Calculated properties

According to DFT-PBE, As₂Ga₆PSb₃ (space group P31m) has an E_mix (ref. Ga₂AsSb and Ga₂PSb, both P3m1) of -1.380 meV per atom.